Calculated properties

At the transition-state theory on rev-vdW-DF2//r2SCAN+rVV10 level, the reaction WF6 → WF5* + F* on W (110), bare (in-plane cell area 1.13 nm², pressure of the gas 10 Pa) (remark: this method missed its lab check on sticking probabilities; a lower, reacted state exists) shows a log10 of the net rate per site in s⁻¹, ignoring competing reactions (150 °C) of 4.2, a log10 of the net rate per site in s⁻¹, ignoring competing reactions (250 °C) of 4.1, a log10 of the net rate per site in s⁻¹, ignoring competing reactions (350 °C) of 4.1 and a log10 of the net rate per site in s⁻¹, ignoring competing reactions (450 °C) of 4.1.